Formula & Space group & Theory & Shear modulus μ [GPa] & Elastic modulus [GPa] & Poisson's coefficient ν & Density ρ [g cm⁻³] & Bulk modulus [GPa] & Ranganathan–Ostoja-Starzewski anisotropy index \\
\hline
C$_8$H$_{20}$S$_2$Si$_2$ & P$\bar{1}$, #2 & r2SCAN+rVV10 & 3.9 & 10.1 & 0.31 & 1.24 & 8.7 & 4.8 \\